DFT results

| Compound | Space group | System | Functional | Remark | Result | experimental value |
|---|---|---|---|---|---|---|
| chalcopyrite AgGaS2 | I-42d | started as I-42d | DFT (PBEsol) | doubtful | orientationally averaged electronic relative permittivity εr,∞ 7.545 | electronic permittivity 5.7 (chalcopyrite) |
| cubic Ba₂Si | Fm3̄m | - | hybrid DFT (HSE06) | - | calculated bandgap 0.39 eV | - |
| cubic Mo₆NiRh | Pm3̄ | +2% biaxial strain parallel to (110), zero out-of-plane strain | DFT (PBE) | - | average nearest-neighbor distance 2.548 Å; shortest center-to-vertex distance in the Ni coordination polyhedron 2.779 Å; longest Ni bond length in the first coordination shell 2.802 Å | - |
| orthorhombic BaCaGa₄O₈ | Imm2 | (001)-plane biaxial strain: +2% | PET-OMAD-S (machine-learned potential) | - | E(ε) − E(0) 5.079 meV per atom; average of the two in-plane principal stresses (tension taken as positive) 2.812 GPa | - |
| LaAl6 | Pm-3m | - | DFT (LDA) | doubtful: the average over energy may be far from the value at the Fermi level itself, and can even change the other way | density of states within about 0.2 eV of the Fermi energy 1.788 states/eV per atom | - |
| trigonal Ge₃Sn | P3̄m1 | (0001)-plane biaxial strain: -0.8% | DFT (LDA) | - | frequency of the lowest Γ-point optical mode (negative values denote imaginary frequencies) 40.12 cm^-1 | - |
| trigonal Hg₄MnO₅ | P3m1 | - | PBE+U | - | net magnetic moment μ 0.00 μB per atom | - |
| tetragonal AgTi | P4/nmm | - | DFT (PBEsol) | - | N(EF) 0.586 states/eV per atom; ⟨vF⟩ 3.854 10⁵ m/s | - |
| tetragonal HfO₆SnSr₂ | P4/mmm | - | MACE-MPA-0 (machine-learned potential) | - | V/N 14.0 A^3/atom | - |
| hexagonal Ag₂BeC₂Si | P6̄m2 | - | rev-vdW-DF2 | - | V/N 12.8 A^3/atom | - |
| monoclinic CdHfO₇Si₂ | C2 | - | PBE0 | - | calculated bandgap 6.11 eV | - |
| orthorhombic BN₂Sb | Pmmn | - | DFT (PBE) | - | V/N 12.1 A^3/atom | - |